Calculated properties

We ran LAK on r2SCAN geometries on the metal atom (of those within 4 Å) whose 1s level changes most at an O vacancy (charge +2) in amorphous InGaZnO₄ quenched at 3 K/ps (remark: such values missed their lab check, which had only other elements; a learned potential made the glass; some sites include a lasting rearrangement of the glass) and found that its mean absolute nuclear quadrupole coupling constant C_Q of indium-115 across 15 sites where that atom is indium is 264 MHz, its smallest absolute ¹¹⁵In quadrupole coupling constant C_Q among 15 sites where the atom is In is 92 MHz, its max. absolute ¹¹⁵In QCC (C_Q, 15 In sites) is 469 MHz, its 1σ width of the distribution of indium-115 quadrupolar coupling (C_Q) magnitudes over 15 In sites is 112 MHz, its mean abs(C_Q) of ¹¹⁵In bonded to 4 O (5 sites) is 279 MHz and its mean abs(C_Q) of ¹¹⁵In bonded to 5 O (7 sites) is 269 MHz.

We ran HSE06 ΔSCF on HSE06+D3(BJ) geometries on an O atom (bonded to 5 Hf at 2.13 to 2.79 Å; 2.3 Å from the defect's centre; 6.1 Å into the amorphous HfO2 from the other interface) at an O vacancy (charge +2; 6.1 Å into the amorphous HfO2 from the interface) in a stack of amorphous HfO₂ film on a monolayer of MoS₂ (remark: atoms' shifts narrowly missed their lab check; one small model of the interface; includes a wider rearrangement of the stack) and found that its ΔEB(O 1s) relative to the same atom in the defect-free system is 0.48 eV.

When the aqueous cleavage of the Si-O bond of Si(OH)3-OH by water (helped by NH4⁺) (associative pathway, 3 additional explicit waters, etchant concentration 1 mol/L) is calculated with DLPNO-CCSD(T)/CBS//B3LYP-D4 plus ωB97M-V/SMD solvation (remark: this method missed its lab check; the change with temperature is unreliable), the log10 of the Eyring rate constant per bond (s⁻¹) at 80 °C and 1 M etchant is -3.7.

When an H atom (neighbours Ga at 1.88 Å (which has 5 O), In at 1.89 Å (5 O), Zn at 1.96 Å (4 O); nearest O at 2.33 and 2.44 Å) at interstitial H (charge -1; as H on metal; nearest metals In at 1.9 Å, Ga at 1.9 Å, Zn at 2.0 Å, Ga at 3.1 Å and Ga at 3.3 Å) in amorphous In-Ga-Zn oxide (In:Ga:Zn = 1:3:2) is calculated with LAK on r2SCAN geometries (remark: such values missed their lab check, which had only other elements; a learned potential made the glass; usually not the lowest form at this charge), the C_Q (e²qQ/h) of ²H is -0.041 MHz and the EFG tensor asymmetry is 0.70.

We ran HSE06 hybrid DFT on the beryllium–germanium complex (Be(C)–Ge(C)) in diamond (carbon) (-1 charge state, S = 1/2, near-C3v symmetry) and found that its spin population summed over all Be atoms is 0.21 electrons, its spin population summed over all C atoms is 0.52 electrons and its spin population summed over all Ge atoms is 0.28 electrons.

When C on Al's site next to Ga on Al's site in α-Al2O3 [R-3c] (charge 0, spin 1/2, about C1 symmetry, nucleus: O with 4 Al at 1.84 to 1.97 Å, 2.56 Å from the atom with the most spin) is calculated with HSE06 hybrid DFT (remark: this charge is never the stable one), the ¹⁷O A_iso is -7.79 MHz, the ¹⁷O anisotropic hfi parameter (A∥ − a)/2 is -2.97 MHz, the electric quadrupole interaction constant eQV_zz/h of O-17 is 2.53 MHz, the asymmetry parameter of the electric-field-gradient (EFG) tensor is 0.52, the N↑ − N↓ in the atom's Voronoi cell is 0.019 electrons and the local s-channel spin population (PAW-sphere projection) is 0.001 electrons.

We ran r2SCAN meta-GGA on a Zn atom (bonded to 4 O; 3.18 Å from the defect) at an O vacancy (charge +2; the missing O was bonded to 1 Ga and 3 Zn; nearest metals Zn at 2.0 Å, Zn at 2.0 Å, Ga at 2.2 Å, Zn at 2.8 Å and Ga at 3.0 Å) in amorphous InGaZnO_x (In/Ga/Zn molar ratio 1/3/6) (remark: not checked against measurements; a learned potential made the glass; includes a lasting rearrangement of the glass; without the cell's charged background, about 0.2 eV higher per unit of positive charge; with the core hole its sign may differ) and found that its ΔEB(Zn 1s, initial state) with respect to the pristine-film Zn average is -0.07 eV and its initial-state chemical shift of the Zn 1s XPS binding energy from the same atom's defect-free value is 0.19 eV.

When the etch step (*Si)GeH3 → *SiH + GeH2(g) (GeH2 leaving; once the site has reacted with 2 H2) on Si0.5Ge0.5(100)-(2×1), with one H on each dimer atom (at the Ge that starts bonded to H at 1.53, H at 1.53, H at 1.54 and Si at 2.40 Å, whose 1.53 Å bond breaks, whose 2.40 Å bond breaks, 1.22 nm² cell) is calculated with HSE06-D3(BJ)//r2SCAN+rVV10 with a CCSD(T) cluster correction (remark: r2SCAN+rVV10 missed its lab check on desorption; may include the relief of strain in an etched pit; one random arrangement of the alloy), the reaction energy ΔE with the products at infinite separation is 1.91 eV.

We ran HSE06 on r2SCAN geometries on an O atom (bonded to 3 Ga; 2.96 Å from the defect) at an O vacancy holding one H (charge +1; as H on metal; the missing O was bonded to 3 Ga; nearest metals Ga at 1.7 Å, Ga at 1.9 Å, Ga at 2.3 Å, Ga at 3.0 Å and Ga at 3.7 Å) in amorphous Ga2O3 (remark: such values missed their lab check; a learned potential made the glass) and found that its ¹⁷O quadrupolar coupling constant C_Q is 6.53 MHz.

When the reaction Hf-N + H2 → Hf-H + H-N of one molecule with one Hf-N bond in Hf₂Si₂O₅N₂ with an amorphous structure (for one representative 2.46 Å Hf–N bond, attacked Hf coordinated by 5 O and 3 N, leaving N by 1 Si and 3 Hf, at 94°, 94° and 127° to the breaking bond) is calculated with r2SCAN+rVV10 (remark: this method missed its lab check on reaction energies; a learned potential made the glass; other bonds change too; the search is unsure in glasses with a metal), the reaction free energy (25 °C, 1 bar of each gas) is 1.84 eV, the reaction free energy (400 °C, 1 bar of each gas) is 2.37 eV and the reaction free energy (900 °C, 1 bar of each gas) is 3.10 eV.

We ran harmonic transition-state theory on r2SCAN+rVV10//rev-vdW-DF2 on the reaction Ru(CH2CHCHCH2)(PhEt)* + O* → Ru(cyclo[C(CH2CH2)CHCHCHCHCH])(CH2CHCHCH2)* + OH* on Ru(10-15) precovered with 5.9 O per nm² (1.69 nm² cell, PhEt: ethylbenzene) (remark: the same calculation in rev-vdW-DF2 missed its lab check on clean surfaces' barriers; the layer rearranges into a higher form than its reference, and a lower one may exist; the search may have missed a lower arrangement of the layer; may be too fast, as any rise to the separated fragments isn't counted; further bonds break past the saddle) and found that its log10(kf/s⁻¹) at 200 °C, per site at unit coverages is -1.4, its log10(kf/s⁻¹) at 300 °C, per site at unit coverages is 0.8 and its log10(kf/s⁻¹) at 400 °C, per site at unit coverages is 2.4.

We ran binary-encounter-Bethe (BEB) theory on G0W0 levels//ωB97X-D3(BJ) on gaseous MnO(OH) (name: hydroxooxomanganese) (remark: not checked against measurements; spin-contaminated) and found that its σ_ion (total, electron impact, 12 eV) is 0.175 Å², its σ_ion (total, electron impact, 15 eV) is 0.981 Å², its σ_ion (total, electron impact, 20 eV) is 2.47 Å², its σ_ion (total, electron impact, 30 eV) is 4.54 Å², its σ_ion (total, electron impact, 50 eV) is 6.54 Å² and its σ_ion (total, electron impact, 70 eV) is 7.25 Å².